Q: What does r²SCAN give for CrB-type HfAl with a smooth, uncontaminated (001) surface (1×1 surface unit cell)?
A: The relaxation of the top interlayer spacing (negative if it contracts) is -2.0 %.

Q: What does r²SCAN give for Al-terminated C15 Al2Ca(100) with a flat, clean surface (1×1 surface unit cell)?
A: The relaxation of the top interlayer spacing (negative if it contracts) is -32.1 %.